Calculated properties

Crystal	Space group	System	Functional	Remark	Result
cation-codoped polar orthorhombic ZrO2 containing Gd (12.5% of cation sites) and Ta (12.5% of cation sites)	-	stress-free boundary conditions, one quasirandom Zr24Gd4Ta4O64 simulation cell, whole-cell polarization switching that swaps polar and spacer layers	HSE06 on r²SCAN+rVV10 geometries	4f levels left out	calculated band gap (at the transition state) 5.4 eV
perovskite SrTiO3 with 1 Zr for Ti in 4 formula units	-	(110) film clamped to the lattice of SrRuO3, space group P1	r²SCAN+rVV10	not checked against measurements; for one orientation of the dopants	fractional contribution of oxygen to the valence band edge 0.97; Ti-projected weight of the conduction band edge 0.91; O-projected weight of the conduction band edge 0.07
beta-Ga2O3	C2/m	Zn atom occupying a Ga lattice site (ZnGa), lowest-energy configuration for each charge state	DD-r²SCAN	not checked against measurements	relaxation volume for q = +1, EF at the VBM 6.0 Å^3; relaxation volume at charge +1, Fermi level at the bottom of the conduction band 13.2 Å^3
beta-Si3N4	P63/m	Si on N's site next to a vacancy of N, charge 0, on the N site with 3 Si at 1.73 Å and the N site with 3 Si at 1.73 to 1.74 Å, atom: Si with 4 Si at 2.14 to 2.33 Å, part of the defect	PBEsol ΔSCF on r²SCAN geometries	such values missed their lab check; the frozen core may make Si's shifts 10 to 20% too large	Si 2p binding energy shift with respect to the pristine bulk -3.63 eV
otherwise H-covered Ge(001)-2×1	-	reaction Br* + H* → HBr(g) (recombinative desorption) at neighbouring atoms of two dimers in one row (Ge-Br and Ge-H), 2.56 nm² cell	rev-vdW-DF2//r²SCAN+rVV10	r2SCAN+rVV10 missed its lab check on barriers; no saddle was found	activation energy 2.10 eV
Si(100)-(2×1), with one NH2 and one H on each dimer, and every NH2 on the same side of the row	-	Hf atom (bonded to 4 Cl, and to 2 N of the surface) of intact adsorbed HfCl4, coverage 0.85 per nm²	PBEsol ΔSCF on r²SCAN+rVV10 geometries	not checked against measurements; less sure, as electrons probably drifted into a level that the hole pulls down; less sure for a transition metal in a compound	Hf 4f7/2 CLS relative to Hf coordinated to 4 Cl in an isolated HfCl4 molecule -3.11 eV
antipolar orthorhombic (Pbca) HfO2 with Co on 6.25% of the cation sites and compensating vacancies on 3.12% of the O sites	-	stress-free, one quasi-random Hf30Co2O62 cell	r²SCAN+rVV10	-	effective coordination number (ECN) of Co 5.7; d_mean(Co), bond length 2.132 Å; effective coordination number (ECN) of Hf 6.7; d_mean(Hf), bond length 2.125 Å; effective coordination number (ECN) of O 3.4; d_mean(O), bond length 2.125 Å
methylated amorphous SiO2 (a model of SiOCH), with 2.8 Si-CH3 and 1.4 OH per nm²	-	reaction Mo(C6H6)2 → Mo(C6H6)* + C6H6, 1.45 nm² cell	HSE06-D3(BJ)//r²SCAN+rVV10	r2SCAN+rVV10 missed its lab check on barriers; a lower path may exist; from a constrained structure, not a true saddle; one patch of a glass that a learned potential made; the slab may have a lower form	reaction barrier from the adsorbed state 1.51 eV
cation-codoped polar orthorhombic ZrO2 containing Al (12.5% of cation sites) and Nb (12.5% of cation sites)	-	at zero stress, single quasirandom Zr24Al4Nb4O64 supercell without domain walls, tensor axes: 1 long axis, 3 along P (P = 0 in fluorite)	DFT-r2SCAN	not checked against measurements	d33,f (clamped film, along c) -6.18 pm/V
surface reaction CH3OH(ads) + O(ads) → CH3O(ads) + OH(ads) on Mo(111)	-	-	rev-vdW-DF2	-	breaking O-H bond distance at the TS 1.13 Å; transition-state H–O distance for the bond being formed 1.31 Å; TS imaginary mode frequency with a frozen slab (absolute value) 321 cm^-1; net adsorbate charge at the transition state from Bader analysis -1.12 e
hydroxylated α-Al2O3(0001), with 15.3 bridging OH per nm²	-	band of the O-H stretch of OH bonded to two Al (the lower in wavenumber of 2 such; one mode per cell) at the reacting site before the step O-H* + SiMe3Cl → O-SiMe3* + HCl, 1.4 nm² cell	rev-vdW-DF2	such values missed their lab check in r2SCAN+rVV10	harmonic frequency 3672 cm^-1
amorphous In-Zn-O with In:Zn = 1:3	-	13 non-hydroxyl O atoms (those within 4 Å of the defect) at interstitial H (charge -1; as a hydroxyl; nearest metals Zn at 2.4 Å, Zn at 2.4 Å, In at 2.5 Å, In at 2.6 Å and Zn at 3.4 Å)	DFT-r2SCAN	not checked against measurements; a learned potential made the glass; it may ionize in a larger cell; metals trap two of the electrons, and in HSE06 such forms are almost never as stable as charge +1; without the cell's charged background, about 0.2 eV higher per unit of positive charge	mean O 1s ΔBE (initial state, same atoms, defective minus defect-free) -0.07 eV
zb-Al0.67Sc0.33N:In with In on 8.33% of cation sites	-	relaxed lattice parameters and positions (zero stress), one Al28Sc16In4N48 SQS, no configurational averaging	DFT-PBEsol	the same calculation in HSE06 missed its lab check	calculated band gap (counting any defect levels) 2.8 eV
second intermediate in the aqueous cleavage of the Si-N bond of Si(NH2)2F-NHSiH3 (a cluster model of silicon nitride) by H2O2 (keeping its O-O bond)	-	3 further explicit waters, etchant at 1 mol/L, associative path; at this point: adduct	ωB97M-V/SMD//B3LYP-D4	-	Wiberg index of the scissile Si–N bond to the leaving group 0.80; intrinsic atomic orbital partial charge on the central silicon atom 1.81 e; IAO charge q(N) of the leaving atom -1.17 e; Wiberg bond index (WBI) for the new Si-O bond 0.42
a-InGaZnO4 cooled at a rate of 270 × 10¹² K/s	-	O atom (neighbours Zn at 2.00 Å (which has 4 O), In at 2.04 Å (5 O), Ga at 2.04 Å (5 O), In at 2.33 Å (5 O); 2.92 Å from the defect) at an O vacancy (charge 0; the missing O was bonded to 2 In and 2 Zn; nearest metals Zn at 1.7 Å, In at 1.9 Å, In at 2.1 Å, Zn at 2.6 Å and Zn at 3.2 Å), broadening width 1 eV, energies corrected to reproduce the experimental peak in ZnO	r²SCAN with a full core hole	such values missed their lab check; a learned potential made the glass	rising-edge energy at 0.25 Mb in the O K-edge absorption spectrum 530.94 eV; center of gravity of the O K-edge absorption from 528 to 548 eV 538.85 eV; O K-edge XANES peak energy (peak 1 of 4) 533.9 eV; absorption peak position E_peak at the O K edge (peak 2 of 4) 535.3 eV; energy of the 3rd of 4 peaks in the O K-edge XAS spectrum 540.6 eV; O K-edge XANES peak energy (peak 4 of 4) 545.8 eV
TiO2 in the rutile structure	-	(111) film, 0% biaxial strain, space group P42/mnm, ideal rutile axes with a ≤ b	DFT (LDA)	not checked against measurements	a 4.552 Å; b-axis lattice constant 4.552 Å; length of lattice vector c 2.919 Å; Vf.u. 30.24 Å^3
amorphous 1:3:6 indium-gallium-zinc oxide	-	O atom (bonded to 2 Ga and 2 Zn; 3.27 Å from the defect) at an O vacancy holding one H (charge +1; as H on metal; the missing O was bonded to 1 Ga and 2 Zn; nearest metals Ga at 1.8 Å, Zn at 1.9 Å, Zn at 2.3 Å, Zn at 2.6 Å and Ga at 3.3 Å)	DFT-r2SCAN	such values missed their lab check; a learned potential made the glass	¹⁷O quadrupole coupling constant (C_Q) 3.04 MHz; quadrupolar asymmetry parameter ηQ 0.87
decomposition of adsorbed cyclic CH(SiH2)CHCHCHCH to adsorbed cyclopentadienyl and adsorbed SiH2 on the silicon-terminated (011) surface of RhSi in the MnP structure (axes ordered b < a < c)	-	-	r²SCAN+rVV10//rev-vdW-DF2	the same calculation in rev-vdW-DF2 missed its lab check	activation energy from the adsorbed reactant 0.86 eV
surface reaction SiH3SiH_ads → SiH3_ads + SiH_ads on Mo5Si3(110), Si termination	-	-	r²SCAN+rVV10//rev-vdW-DF2	the same calculation in rev-vdW-DF2 missed its lab check; the saddle is mainly another motion than the bond's breaking	activation energy from the adsorbed reactant 0.56 eV
Cu	Fm-3m	under uniaxial compression along [100], all other stress components relaxed	DFT-r2SCAN	-	d(Cu–Cu) of the most stretched bond at a compressive strain of 7.5% 2.620 Å; d(Cu–Cu) of the most stretched bond at a compressive strain of 8% 2.627 Å; d(Cu–Cu) of the most stretched bond at a compressive strain of 8.3% 2.632 Å; d(Cu–Cu) of the most stretched bond at a compressive strain of 8.6% 2.637 Å; d(Cu–Cu) of the most stretched bond at a compressive strain of 10% 2.658 Å; d(Cu–Cu) of the most stretched bond at a compressive strain of 12% 2.690 Å
an O vacancy in amorphous Ga-Zn oxide (Ga:Zn = 2:1)	-	Fermi level at the conduction band minimum, against ½O2	DFT-HSE06	a learned potential made the glass; not checked against measurements	std. dev. of formation energy over sites, q = +2 0.70 eV; std. dev. of formation energy over sites, q = 0 0.33 eV
TiC	Fm-3m	γ-line for a rigid shift of 1/6[-1-12] on the (111) plane	DFT-r2SCAN	not checked against measurements	τ_max (relaxed only along the normal) 30.63 GPa; generalized stacking fault energy (GSFE) at the end of the slip path, relaxed only normal to the fault plane 2936 mJ/m²
Si–C acid hydrolysis by H3O⁺(aq) in SiC or SiCO modeled as a Si(OH)3-CH2SiH3 cluster	-	2 more waters included explicitly, 1 mol dm⁻³ etchant, proceeds dissociatively	PBE0-D3(BJ)/SMD//B3LYP-D4	this method missed its lab check; probably too high, as the hydronium must stay beside the bond	relative Gibbs energy of the pre-reactive complex (25 °C, separated reactants as zero) 21.4 kJ/mol; free energy of TS1 (H transfer) relative to isolated reactants at 25 °C 141.2 kJ/mol; Gibbs free energy change from the isolated reactants to the first intermediate, in which the bond remains intact, at 25 °C 119.2 kJ/mol; relative Gibbs free energy of intermediate 2 at 25 °C (bond broken and not replaced, separated reactants = 0) 96.4 kJ/mol; ΔG(TS3, Si–O formation) vs. separated reactants at 25 °C 115.6 kJ/mol; G_rel of the product complex (25 °C, reference: infinitely separated reactants) -48.8 kJ/mol
a free-standing (100) film of 6 cation layers cut from monoclinic (P21/c) HfO2	-	with 1 × (O replaced by 2 Cl) on each face per 27 Å² cell	r²SCAN+rVV10	not checked against measurements	mean metal–ligand bond distance ⟨d⟩ in metal layer 1 numbered from the surface and averaged over the two faces 2.165 Å; mean metal–ligand bond distance ⟨d⟩ in metal layer 2 numbered from the surface and averaged over the two faces 2.125 Å; mean metal–ligand bond distance ⟨d⟩ in metal layer 3 numbered from the surface and averaged over the two faces 2.128 Å
the gas-phase protolysis Mo(CH2CHCH2)Cp(CO)2 + HCOOH → Mo(CH2CHCH2)(HCOO)(CO)2 + CpH	-	-	transition-state theory with Eckart tunneling on PW6B95-D3(BJ)//ωB97X-D3(BJ)	the same calculation in ωB97M-V missed its lab check on rates; part of the path wasn't followed, so the barrier may be higher	log₁₀[k∞(100 °C)/(cm³ molec⁻¹ s⁻¹)] -36.4; log₁₀[k∞(200 °C)/(cm³ molec⁻¹ s⁻¹)] -31.9; log₁₀[k∞(300 °C)/(cm³ molec⁻¹ s⁻¹)] -29.0; log₁₀[k∞(400 °C)/(cm³ molec⁻¹ s⁻¹)] -26.8
an isolated pair of neutral Co and Ni atoms	-	lowest electronic state found, positive if the Ni end is positive	scalar-relativistic r²SCAN	-	dipole at 2 Å internuclear separation -0.14 D
gas-phase reaction Fe(CO)4(N2) → Fe(CO)3(N2) + CO	-	-	PBE0-D3(BJ)	-	reactant Fe-C distance to the leaving group 1.797 Å; total WMBO to the leaving ligand 0.76; k_rel (relaxed force constant) of the bond undergoing dissociation 272 N/m; Bader charge of the leaving ligand in the reactant -0.18 e; ΔE_elec for dissociation into unrelaxed fragments 212 kJ/mol
InSe monolayer, free-standing, with one top-side Se point vacancy and one Ir atom	-	at its adsorption site for approach from above	r²SCAN+rVV10	this method missed its lab check	h above the central plane of the sheet 2.61 Å
NbAs	I41md	free-standing (001) slab, 0.59 nm thick,, 4 atomic planes, different top and bottom terminations (top: Nb), ordered array of 8.3 H adatoms per nm² on the upper surface	PBEsol on rescaled r²SCAN geometries	functionals differ widely on its moments	largest local magnetic moment on any atom 0.00 Bohr magnetons
the bcc Ta(110) / Al-terminated θ-CuAl2(110) junction	-	listed from the bottom up, matched at 10:4 surface cells, strained by up to 1.4%, each crystal's close-packed rows turned from the last one's by 3°	r²SCAN + Landauer transport	this method missed its lab check on sharp joins of pure metals; an idealized interface; may not be converged; a lower structure may exist	RA 1.23 fΩ m²; mean electron reflectivity seen from the lower Ta 71.6 %; ⟨R⟩ from the top CuAl2 side 46.3 %; Landauer conductance per unit area 0.4790 ×10¹⁵ S/m²
reaction CH3OH* → CH3* + OH* on Rh(111) precovered with 1.9 acac per nm²	-	1.57 nm² cell, acac: acetylacetonate	harmonic transition-state theory on r²SCAN+rVV10//rev-vdW-DF2	the same calculation in rev-vdW-DF2 missed its lab check on clean surfaces' barriers; the slab's lower magnetic state isn't used	log₁₀ of the forward rate constant kf (s⁻¹) at 200 °C -6.5; log₁₀ of the forward rate constant kf (s⁻¹) at 300 °C -3.1; log₁₀ of the forward rate constant kf (s⁻¹) at 400 °C -0.7; log10 of the site-normalized backward rate constant in s⁻¹ at unit coverages, 300 °C -5.1; log10 of the reactive sticking coefficient at 300 °C, neglecting site blocking by the layer -10.5
amorphous Ga-Zn-O with Ga:Zn = 1:2	-	Zn atom (neighbours O at 1.85, 1.86 and 1.98 Å; nearest metal Zn at 2.89 Å; 4.55 Å from the defect) at an O vacancy (charge +1; the missing O was bonded to 1 Ga and 2 Zn; nearest metals Zn at 1.7 Å, Ga at 1.9 Å, Zn at 2.5 Å, Zn at 3.4 Å and Zn at 3.4 Å)	LAK on r²SCAN geometries	a learned potential made the glass; this form is never the stable one in HSE06	s-like net spin within the atom's PAW radius 0.002 electrons; p spin population ρp inside the atom's PAW sphere 0.002 electrons; net spin of d character in the atom's projector augmented-wave sphere 0.001 electrons